Within hybrid DFT (HSE06), Mg₅PtZn₄ (space group P4/mmm, No. 123) is found to have a density of states within about 0.4 eV of the Fermi energy of 0.250 states/eV per atom.
Ti₆GeSi₂ (space group P31m, No. 157) was studied in DFT (r2SCAN), where its density of states within about 0.4 eV of the Fermi energy equals 0.635 states/eV per atom.
Within DFT (r2SCAN), Zn substituting for Al in In3Al2P5 (space group C2/m) (1 in 6) is found to have a density of states within about 0.4 eV of the Fermi energy of 0.419 states/eV per atom.
Mn₈Fe₃NiAs₄ (space group P4̄3m, No. 215) was studied in DFT-PBEsol (remark: doubtful), where its density of states within about 0.4 eV of the Fermi energy equals 0.821 states/eV per atom, its spin polarization near the Fermi level equals 52.45 %, its largest local magnetic moment (spin contribution) equals 2.700 μB and its enthalpy of mixing ΔH_mix from the F4̄3m end members Mn₂FeAs and Mn₂NiAs equals 0.301 meV/atom.
Within DFT-PBEsol, a neutral Ni-site vacancy (4-fold site) in Zr₂PtNi₃Si₄ (space group P4̄m2, No. 115) (40-atom cell) is found to have a density of states within about 0.4 eV of the Fermi energy of 0.409 states/eV per atom.
Within DFT (r2SCAN), ZrNbSi (space group Pnma, No. 62) is found to have a density of states within about 0.4 eV of the Fermi energy of 0.546 states/eV per atom.
Within DFT (r2SCAN), Al replacing Ga (5-fold site) in LaAu₄Ga₃ (space group P4/mmm, No. 123) (1 in 12) is found to have a density of states within about 0.4 eV of the Fermi energy of 0.409 states/eV per atom.
Re replacing Mn in ScMnGe (space group P4/nmm, No. 129) (1 in 8) was studied in hybrid DFT (HSE06), where its density of states within about 0.4 eV of the Fermi energy equals 0.448 states/eV per atom, its spin polarization near the Fermi level equals -9.49 %, its net magnetic moment of the simulation cell (spin only) equals 23.66 μB and its largest local magnetic moment (spin contribution) equals 3.798 μB.
Rb replacing Ba (14-fold site) in Ba₅SnGe₂ (space group Fmmm, No. 69) (1 in 20) was studied in HISS, where its density of states within about 0.4 eV of the Fermi energy equals 0.389 states/eV per atom.
Within SG4, Zr replacing Ta (site 3 of 4) in HfTa₂WC₄ (space group R3m, No. 160) (6.25% Zr) (remark: doubtful: the cells may differ in a second way, such as a distortion that only some of them made, so their differences needn't come from the stated change) is found to have a density of states within about 0.4 eV of the Fermi energy of 0.284 states/eV per atom.
Within r2SCAN+D3(BJ), ZrNb₃V₈ (space group P3m1, No. 156) is found to have a density of states within about 0.4 eV of the Fermi energy of 1.135 states/eV per atom.
BaSrMg₂Ag₂ (space group Fmm2, No. 42) was studied in DFT-PBEsol, where its density of states within about 0.4 eV of the Fermi energy equals 0.656 states/eV per atom and its enthalpy of mixing ΔH_mix from the I4/mmm end members BaMgAg and SrMgAg equals 0.775 meV/atom.